Calculated properties

Crystal, Symmetry, Theory, Energy of mixing from Cs5CuSb2 and Rb5CuSb2 in the R-3m structure [meV/atom], Hole mass (harmonic mean over directions) [m_e]
rhombohedral CsCuRb₄Sb₂, "R3̄m, #166", DFT (PBEsol), -7.382, 0.875